DFT results

r2SCAN+rVV10 run on pristine (010) facet of Pnma NiSi (smallest lattice constant b), surface Si atom (bonded to 4 Ni and Si, and to N of the adsorbate; 0.2 Å above the adsorbate-free surface's top heavy atom) beside intact adsorbed NH2, coverage 0.89 × 10¹⁴ cm⁻² (remark: the thin slab distorts; the surface is metastable, as it has a lower form) finished: shortest Si–Ni bond length = 2.27 Å, length of the longest silicon–nickel bond = 2.48 Å, d_Si-Si = 2.51 Å, distance from surface Si to the bonded N atom of the adsorbate = 1.71 Å